First-principles data

According to HSE06, a zirconium dopant on an aluminum site in tetragonal ordered Ga0.5Al0.5Sb in P-4m2, tetragonal (ordered alloy) has a dNN(Zr–Sb) at q = +1 of 2.79 Å and a displacement of Zr from the lattice site in charge state +1 of 0.05 Å.